{"compound": "Si atom occupying an Hf site in amorphous Hf₄₁Si₁₁N₄₈", "system": "average over sites", "method": "PBEsol on r2SCAN geometries", "remark": "not checked against measurements; a learned potential made the glass; some hops don't start from their lowest state; sites were chosen for an easy hop of the host's atom", "barrier to jump into a neighbouring Hf vacancy [eV]": 0.66}